Computed values

1. bare bixbyite In2O3(111), etch step CF3I(g) → CF3 (on 1 O) + I (on 3 In) (CF3I breaking its C-I bond), 1.78 nm² cell: rev-vdW-DF2//r2SCAN+rVV10 (remark: not checked against measurements) E_a (from the adsorbed state) 1.26 eV, transition-state energy relative to the separated reactants 0.53 eV, back-reaction barrier 3.75 eV, overall energy barrier (largest rise from any state to a later one) 1.26 eV
2. hexagonal gallium nitride [P6₃mc], Se_N at an (a+c)-type threading mixed dislocation, Burgers vector 1/3⟨11-23⟩, line along [0001], glide plane (1-100), lowest core structure found, one defect per 10.4 Å of line: HSE06 on r2SCAN geometries (remark: the same calculation in r2SCAN missed its lab check in Si; may not be converged with the cell's size) binding energy to the dislocation in charge state +1 (positive = attractive) 2.65 eV
3. amorphous InGaZnO₄ quenched at 270 K/ps, H atom (neighbours Zn at 1.75 Å (which has 3 O), In at 1.88 Å (4 O); nearest O at 2.65 and 2.68 Å) at an O vacancy holding one H (charge 0; as H on metal; the missing O was bonded to 2 In and 1 Zn; nearest metals In at 2.0 Å, Zn at 2.1 Å, In at 2.6 Å, Ga at 3.2 Å and Ga at 3.3 Å): HSE06 on r2SCAN geometries (remark: a learned potential made the glass; it may ionize in a larger cell; this form is never the stable one in HSE06) integrated s spin density within the atom's PAW sphere 0.003 electrons
4. heavily tellurium-doped BP (F-43m, 1.3×10²¹ dopant atoms/cm³ on 3.12% of the phosphorus sites), periodic array of neutral dopants, at the undoped r2SCAN lattice, no spin-orbit coupling: r2SCAN meta-GGA (remark: not checked against measurements) number of free electrons per dopant atom 1
5. amorphous In-Ga-Zn oxide (In:Ga:Zn = 3:1:1), In atom (neighbours O at 2.07, 2.15, 2.21 and 2.34 Å; nearest metal In at 3.02 Å; 2.2 Å from the defect) with the most spin in its sphere at an O vacancy holding one H (charge 0; as H on metal; the missing O was bonded to 1 In and 3 Zn; nearest metals Zn at 2.0 Å, Zn at 2.0 Å, In at 2.2 Å, Zn at 2.8 Å and In at 3.0 Å): LAK on r2SCAN geometries (remark: a learned potential made the glass; it may ionize in a larger cell; this form is never the stable one in HSE06) integrated s spin density within the atom's PAW sphere 0.077 electrons, on-site p spin magnetisation within the PAW radius 0.054 electrons, d-orbital spin population in the atom's PAW sphere 0.004 electrons
6. fluorine-passivated α-Al₂O₃(0001) with 10.2 fluorine atoms per nm², reaction Al(OH)2* + F* → Al vacancy + AlF(OH)2(g) at a top Al atom (originally bonded to 3 F and 3 O), in a rebuilt form of the surface, 1.37 nm² cell: RPBE//r2SCAN+rVV10 (remark: not checked against measurements; the surface has many rebuilt forms, and lower ones may exist) desorption energy (E_des) of the etch product 3.63 eV
7. coherent, periodic (001) multilayer of perovskite-phase BaTiO₃ and BaSnO₃, 3 and 1 cation planes in turn, stress-free, space group Amm2: r2SCAN+rVV10 (remark: not checked against measurements) VBM O fraction 0.99, fractional contribution of titanium to the conduction band edge 0.69, fractional contribution of tin to the conduction band edge 0.15, fractional contribution of oxygen to the conduction band edge 0.14
8. Ta substituting for Ti at the (131) twin boundary in C54 TiSi2, substituting on the most open Ti site, one solute atom per 0.73 nm², with a the shortest axis and c the longest: r2SCAN meta-GGA (remark: not checked against measurements) segregation energy relative to a substitutional site in bulk TiSi₂ (negative = favorable segregation) 0.39 eV
9. amorphous In-Ga-O with In:Ga = 1:5, Ga atom (bonded to 4 O; 3.68 Å from the defect) at an O vacancy holding two H (charge 0; as two H on metals; the missing O was bonded to 3 Ga; nearest metals Ga at 1.9 Å, Ga at 1.9 Å, Ga at 2.1 Å, Ga at 3.1 Å and Ga at 3.6 Å): r2SCAN meta-GGA (remark: not checked against measurements; a learned potential made the glass; with the core hole its sign may differ) Ga 1s binding energy shift without final-state effects, relative to the Ga average in the defect-free film -0.26 eV, Ga 1s BE shift (initial state only, same atom, defective minus pristine) -0.01 eV
10. the reaction NH3* → NH2* + H* on Ir(111) precovered with 1.9 (Cp) per nm², 1.61 nm² cell: harmonic transition-state theory on rev-vdW-DF2 (remark: this method missed its lab check on clean surfaces' barriers; the layer rearranges into a lower form than its reference; the layer has a lower arrangement that the search missed) common logarithm of the rate constant of the back reaction in s⁻¹ per site, at 300 °C and unit coverages 6.2
11. clean (111) surface of aluminum, surface Al atom (bonded to 8 Al, and to O of the adsorbate; level with the adsorbate-free surface's top heavy atom; one of 2 alike) beside the adsorbed product of the step OMe* → H2C=O* + H* (earlier: OMe is adsorbed alone), coverage 0.91 per nm²: r2SCAN ΔSCF on r2SCAN+rVV10 geometries (remark: its lab check passed, but had no case like this; the product may have lower forms) binding energy of the Al 2p3/2 photoemission line (zero at the Fermi level, calibrated using one measured line) 73.12 eV, ΔBE(Al 2p3/2) vs. the substrate peak 0.47 eV, initial-state Al 2p3/2 chemical shift referenced to the substrate signal 0.39 eV, screening component of the substrate-referenced aluminum 2p3/2 binding-energy shift 0.08 eV
12. cubic cobalt [Fm-3m], H-O interstitial pair, 108-site supercell, 4.31 Å apart, sharing no host neighbours, H beside 6 Co, O beside 6 Co: r2SCAN meta-GGA (remark: not checked against measurements; r2SCAN overstates cobalt's moment) E_bind (> 0 attractive, < 0 repulsive) -0.001 eV